Simulation summary

compound & symmetry & case & functional & result \\
\hline
barium ruthenium mercury nitride (Ba2RuHgN) & #123 & - & DFT-PBEsol & V/N 25 Å³ per atom \\
Mg$_6$SnO$_8$ & Fm$\bar{3}$m & biaxial ε$_∥$ = -0.75%, (001) plane & DFT-PBEsol & calculated minimum direct band gap 3.788 eV \\